Calculated properties

## Y2Ru3Si5 (space group P4/mnc)
r2SCAN results
ρ × λ (worst axis): 66.7 ×10⁻¹⁶ Ω m²

## BaAg₆Ga₂ intermetallic (space group P4/mmm, tetragonal)
r2SCAN results
ρ × λ (worst axis): 17.1 ×10⁻¹⁶ Ω m²